{"formula": "an O vacancy near the interface of SiO2 on the polar faces of GaN", "case": "6.1 Å into the amorphous SiO2 from interface 1, the Ga face, (0001), of GaN against SiO2, total charge 0, reaction: Si-Si + a free H atom → Si• + H-Si, or a bridge of H", "xc": "HISS", "remark": "one path at one site in one model; not checked against measurements", "transition-state energy relative to the neutral site plus a free H atom [eV]": 0.07, "E_final (ref. neutral site + isolated H atom) [eV]": -2.18}
{"formula": "cubic CoSi (cobalt monosilicide)", "sg": "P2_13, no. 198", "case": "Cl trapped at a vacancy of Si, Cl coordinated by 7 Co and 3 Si", "xc": "DFT (r2SCAN)", "smallest ħω of the three localized Cl modes in a rigid host lattice [meV]": 30, "Cl vibrational energy ħω (middle of three modes, frozen host lattice) [meV]": 30, "highest Cl vibrational frequency ħω in the rigid-lattice approximation [meV]": 36}
{"formula": "2H-MoS2", "sg": "P63/mmc", "case": "C on S's site next to C on S's site, 2H polytype, at the measured lattice, charge 0, D3h symmetry, local vibrational mode: the 4th highest of 5, shared by the defect's C and C", "xc": "DFT (r2SCAN)", "kinetic energy distribution (KED) fraction for one of the two C atoms in the defect": 0.38, "mode kinetic energy fraction on the second of the defect's two C atoms": 0.38, "mode KE fraction on one Mo at 2.02 Å from defect C (max. of 3 values)": 0.05, "fraction of the mode's kinetic energy on a Mo atom 2.02 Å from the defect's C atom (2nd largest fraction among 3 such atoms)": 0.05, "mode KE fraction on one Mo at 2.02 Å from defect C (3rd highest of 3 values)": 0.05, "tilt of the oscillation direction away from the c-axis for one of the two C atoms of the defect complex [deg]": 1}
{"formula": "Cu_In + H near the interface of amorphous HfO2 on amorphous In2O3", "case": "within non-crystalline In2O3, 3.2 Å from interface no. 1", "xc": "hybrid DFT (HSE06)", "remark": "one site in one model; its depth differs with its charge", "net spin magnetic moment in charge state 0 [Bohr magnetons]": 1, "maximum Hirshfeld spin moment on a single atom (Cu), charge state 0 [Bohr magnetons]": 0.72}
{"formula": "amorphous In-Ga mixed oxide with a molar In-to-Ga ratio of 1:5", "case": "O atom (neighbours Ga at 1.81 Å (which has 4 O), Ga at 1.82 Å (4 O), In at 2.13 Å (6 O)), pristine, quenched model 4, 1 eV broadening, energies calibrated against the measured ZnO peak", "xc": "LAK with a full core hole on r2SCAN geometries", "remark": "such values missed their lab check; a learned potential made the glass", "O K-edge absorption threshold (taken at a cross-section of 0.25 Mb) [eV]": 532.87, "centroid energy of the O K-edge absorption spectrum between 528 and 548 eV [eV]": 538.90, "X-ray absorption peak energy Ep (O K edge, 1st of 3 peaks) [eV]": 535.1, "O K-edge absorption peak energy (2nd of 3 peaks) [eV]": 538.9, "energy of the 3rd of 3 absorption maxima at the oxygen K edge [eV]": 545.7}
{"formula": "a shorted capacitor of wurtzite Al0.67Sc0.33N (0001) between Ti-ended TiN(111) electrodes", "case": "8 cation planes thick, ordered alloy with zigzag chains of the rarer cation, rock-salt TiN strained to fit the film, abrupt single-domain model, with Al in place of all the outermost cations at its top interface", "xc": "r2SCAN+rVV10", "remark": "not checked against measurements; the electrode is strained by up to 5.6%", "up-minus-down polarization difference in n-type SBH, averaged over both electrodes [eV]": -0.11, "energy difference between the two polarisation directions (upward minus downward) [J/m²]": 0.23, "top electrode (TE) bias at which neither polarisation direction is energetically favoured (first-order approximation) [V]": -0.10}
{"formula": "outward hopping of O atoms at the NiSi(010) surface with Ni/Si termination", "case": "axis convention b < a < c, θ(O) = 1.7 nm⁻², hop from the preferred site 0–2.15 Å deep to the preferred adsorption site", "xc": "BEEF-vdW + harmonic transition-state theory on rescaled rev-vdW-DF2 geometries and vibrations", "remark": "not checked against measurements; a whole plane shifted sideways, so it may depend on the slab's size; a lower route may have been missed; rough, as the saddle is mainly a motion of other atoms", "log₁₀[k(200 °C)/s⁻¹]": 6.5, "log₁₀[k(300 °C)/s⁻¹]": 7.6, "log₁₀[k(400 °C)/s⁻¹]": 8.4}
{"formula": "cubic ordered Ga0.25Al0.75P", "sg": "P-43m, no. 215", "case": "Sr on the Ga site, alloy with ordered site occupancies", "xc": "DFT (r2SCAN)", "r_min(Sr–P), charge state q = +1 [Å]": 2.82, "off-centre displacement of the Sr atom at charge +1 [Å]": 0.45, "r_min(Sr–P), charge state q = 0 [Å]": 2.78, "off-centre displacement of the Sr atom at charge 0 [Å]": 0.52, "r_min(Sr–P), charge state q = -1 [Å]": 2.79, "off-centre displacement of the Sr atom at charge -1 [Å]": 0.08}
{"formula": "GaN(0001) with co-adsorbed H on surrounding sites", "case": "reaction N2H4(g) + Cl* → N2H3* + HCl(g) (exchange with a surface group; the molecule's H atom bonds to the surface group's Cl atom, and the rest of the molecule stays on the surface) at a surface Ga atom, 3/4 ML H, with an H-terminated Ga neighbour, 1.05 nm² supercell", "xc": "ωB97M-V//r2SCAN+rVV10", "remark": "not checked against measurements; the barrier may be largely the molecule's release from another site; the products lie above the transition state; the saddle covers only part of the step", "activation barrier from the adsorbed state [eV]": 0.30, "transition state energy with respect to the isolated reactants [eV]": -1.85, "overall barrier height, largest energy difference between any state and a later, higher one, counting desorption [eV]": 2.33}
{"formula": "trigonal Ta2N (ditantalum nitride)", "sg": "P-31m, no. 162", "case": "P_{i} migration, resting state: P_N + kicked-out N", "xc": "r2SCAN+rVV10 on rescaled r2SCAN geometries", "remark": "not checked against measurements; the lowest interstitial has a host atom off its site, which may take a high barrier to reach; in the undisturbed crystal it would dissolve less, bind to vacancies more strongly and perhaps move faster; reaching this path from the most stable site may cost more", "energy barrier to diffusion parallel to the (001) plane uncorrected for zero-point vibrations [eV]": 2.61, "energy barrier to diffusion parallel to the (001) plane with zero-point vibrational energy from r2SCAN [eV]": 2.58}
{"formula": "zinc blende gallium(III) arsenide", "sg": "F-43m, no. 216", "case": "S on the As site neighboring the As vacancy, net magnetization 0 μB (q = 0), 1 μB (q = -1)", "xc": "DD-r2SCAN", "remark": "the same atoms are lower as another defect; it has rearranged away from the named sites; one vibration describes it poorly; such values missed their lab check", "Huang–Rhys factor on the q = 0 potential energy surface, starting from the q = -1 structure": 34, "effective phonon energy at charge 0, 0/-1 configuration coordinate [meV]": 11, "Huang–Rhys factor on the q = -1 potential energy surface, starting from the q = 0 structure": 86, "effective phonon energy at charge -1, 0/-1 configuration coordinate [meV]": 10, "PL band width W(0 K) for hole capture by the -1 state [eV]": 0.06}
{"formula": "gas-phase dissociation AlMe2(NC4H8) → AlMe(NC4H8) + CH3", "case": "ligand: pyrrolidino", "xc": "PBE0-D3(BJ)//ωB97X-D3(BJ)", "remark": "not checked against measurements", "dissociation energy at 0 K [eV]": 3.42}
{"formula": "Si–Si bond cleavage by water in the Si cluster model Si(SiH3)F2-SiH3 in the aqueous phase", "case": "associative route in pure H₂O, 4 explicit waters in addition to the reactants", "xc": "PBE0-D3(BJ)/SMD//B3LYP-D4", "remark": "this method missed its lab check", "Gibbs free energy of the reactant complex relative to the separated reactants at 25 °C [kJ mol⁻¹]": 27.5, "Gibbs energy of activation for TS1 measured from the separated reactants (Si-O formation and H transfer, 25 °C) [kJ mol⁻¹]": 39.0, "Gibbs free energy of the intermediate (adduct) relative to the separated reactants at 25 °C [kJ mol⁻¹]": 26.2, "G_TS2 − ΣG(isolated reactants) at 25 °C (cleavage of the Si–Si bond and transfer of H) [kJ mol⁻¹]": 73.5, "Gibbs free energy change from the separated reactants to the product complex at 25 °C [kJ mol⁻¹]": -85.6}
{"formula": "the gas-phase ligand exchange Ni(tmeda)Cl2 + AlI3 → Ni(tmeda)ClI + AlClI2", "case": "tmeda: tetramethylethylenediamine", "xc": "collision theory for hard spheres 5 Å across", "remark": "not checked against measurements; no saddle was found, and the real rate may be far lower; the pair may be trapped as a complex", "upper limit to log₁₀ k at 100 °C (high-pressure limit, k in cm³ molecule⁻¹ s⁻¹)": -9.7, "upper limit to log₁₀ k at 200 °C (high-pressure limit, k in cm³ molecule⁻¹ s⁻¹)": -9.7, "upper limit to log₁₀ k at 300 °C (high-pressure limit, k in cm³ molecule⁻¹ s⁻¹)": -9.7, "upper limit to log₁₀ k at 400 °C (high-pressure limit, k in cm³ molecule⁻¹ s⁻¹)": -9.6}
{"formula": "cubic indium(III) phosphide", "sg": "F-43m, no. 216", "case": "P-on-In antisite defect neighboring a P-on-In antisite defect, charge -1, spin 1/2, about C1 symmetry, nucleus: P with 3 In at 2.54 to 2.56 Å and 1 P at 2.70 Å, 2.7 Å from the atom with the most spin", "xc": "PBEsol on HSE06 geometries", "remark": "this charge is never the stable one; the isotropic part lacks core polarization; in a test radical the isotropic part was over 25% off the all-electron value", "A_iso(³¹P) [MHz]": 955, "dipolar ³¹P hyperfine coupling T (A∥ = A_iso + 2T) [MHz]": 29.5}
{"formula": "cubic yttria", "case": "Zn on the Y site, charge +1, spin 1, on the Y site with 6 O at a mean 2.28 Å, about C2 symmetry, nucleus: O with 1 Zn at 2.00 Å and 3 Y at 2.29 to 2.33 Å, 3.02 Å from the atom with the most spin, mean of 2 alike", "xc": "PBEsol on HSE06 geometries", "remark": "a lower, rearranged state exists", "isotropic hyperfine interaction with the oxygen-17 nucleus [MHz]": -0.78, "¹⁷O anisotropic hfi parameter (A∥ − a)/2 [MHz]": -2.75, "¹⁷O CQ [MHz]": -2.87, "atomic spin population (Voronoi partitioning) [electrons]": 0.041}